tetragonal Ti₄Ru₂NiAl₉ in P4mm, uniaxial strain ε = +2% along [001] | rMS-RPBEl | N(E) within ~0.4 eV of E_F 0.660 states/eV per atom
tetragonal Ti₄Ag₃AuCd₈ in I4/mmm | GGA-PBEsol | N(E) within ~0.4 eV of E_F 0.894 states/eV per atom | spin polarization near the Fermi level 6.55 % | maximum spin magnetic moment on a single atom 0.856 Bohr magnetons
monoclinic Sn₂Cu₅S₇ in C2, under biaxial strain of +2.4% in the (100) plane, other dimensions fixed | v2-sregTM | N(E) within ~0.4 eV of E_F 0.433 states/eV per atom
Ag2NiAu9 in C2/m | r²SCAN | N(E) within ~0.4 eV of E_F 0.392 states/eV per atom
paramelaconite (Cu₄O₃), (110)-plane biaxial strain: -2.4% | r²SCAN (remark: doubtful: the average over energy may be far from the value at the Fermi level itself, and can even change the other way) | N(E) within ~0.4 eV of E_F 0.175 states/eV per atom | spin polarization near the Fermi level -5.32 %
Ba3Bi2O7 in I4/mmm | GGA-PBEsol | N(E) within ~0.4 eV of E_F 0.138 states/eV per atom
rhombohedral Na₄Co₃IrTe₈ in R-3m | r²SCAN-L | N(E) within ~0.4 eV of E_F 0.303 states/eV per atom
trigonal Al₃B₃N₄As₂ in P3m1 | rSCAN | N(E) within ~0.4 eV of E_F 0.093 states/eV per atom
hexagonal Sc₃C₂Ge in P6₃/mmc, (11-20)-plane biaxial strain: -0.75% | GGA-PBEsol | N(E) within ~0.4 eV of E_F 0.592 states/eV per atom | strain energy 0.655 meV per atom | mean in-plane stress σ_∥ (positive = tensile) -1.088 GPa
triclinic SrMoW₅S₈ in P1, 10 GPa | SCAN+rVV10 | N(E) within ~0.4 eV of E_F 0.444 states/eV per atom
trigonal Ni₂Au₃CuSn₆ in P-31c, 4 GPa | r²SCAN | N(E) within ~0.4 eV of E_F 0.359 states/eV per atom
tetragonal Mg₃NbIr₄ in P4/mmm | r²SCAN | N(E) within ~0.4 eV of E_F 0.249 states/eV per atom